With PBEsol, we obtain for the (010) surface of GeSi3 [Pmn21] (7.8 Å film, hydrogen-capped) a distance between the film's outermost nuclei other than H of 5.743 Å and a shortest distance between two atoms other than H of 2.345 Å.